| compound | functional | shortest C–Mo bond length between adsorbate and surface [Å] | longest intra-adsorbate C-C bond length [Å] |
|---|---|---|---|
| adsorbed CCHCHCCHCC on Mo(110) | rev-vdW-DF2 | 1.99 | 1.46 |